According to GGA-PBEsol, O substituting for N in Co3N (space group P6322) (1 in 6) has a DOS near E_F (about ±0.4 eV) of 1.229 states/eV per atom, a degree of spin polarisation around E_F of -47.36 %, a total spin moment m_s of the cell of 16.43 μ_B and a largest local magnetic moment (spin contribution) of 1.048 μ_B. According to GGA-PBEsol, VRu3 (space group Cmcm) has a DOS near E_F (about ±0.4 eV) of 1.165 states/eV per atom. At the PET-OMat-S (machine-learned potential) level, Ag5SnSe6 (space group C2/m) shows a minimum optical phonon frequency ω_min at the Γ point (imaginary modes negative) of 47.43 cm-1. At the DFT-LDA level, the point defect Sb_{S} (next to 1 Hf and 2 Ti) in HfTi2SnS8 (space group C2/m) (1 in 32) shows a DOS near E_F (about ±0.4 eV) of 0.305 states/eV per atom. At the GGA-PBEsol level, ordered Cs0.8K0.2Au (space group P4/mmm) shows a bulk modulus B_0 of 16 GPa. According to MACE-MPA-0 (machine-learned potential), the point defect W_{Mo} (next to 3 S and 3 Se) in TaMoS3Se (space group P1) (1 in 4) (remark: doubtful: it includes the strain energy of another functional's geometry) has a substitution energy of 0.17 eV. At the r²SCAN level, Nb4Mo3Ru7 (space group P2/m) shows a length of lattice vector a of 6.851 Å, a unit-cell edge length b of 2.990 Å and a lattice constant c of 10.76 Å. According to r²SCAN, the neutral point defect V_{F} in NaMgCuF6 (space group P312) (27-atom cell) has a total spin moment m_s of the cell of 5 μ_B and a largest local magnetic moment (spin contribution) of 1.216 μ_B.